PBEsol on HSE06 geometries run on monoclinic ZrO2, C(O)-C(O) complex, charge +1, spin 1/2, on the O site with 3 Zr at a mean 2.09 Å and the O site with 3 Zr at a mean 2.09 Å, about C1 symmetry, nucleus: Zr with 5 O at 2.09 to 2.20 Å and 2 C at 2.24 to 2.33 Å, 2.33 Å from the atom with the most spin (remark: hardly checked against measurements for such a metal; much of the isotropic part may be the PAW potential's error; the isotropic part is numerically unsure by about 3 MHz; the orbital term is left out, and may be large; the isotropic part lacks core polarization) finished: ⁹¹Zr isotropic hyperfine coupling constant = 25.5 MHz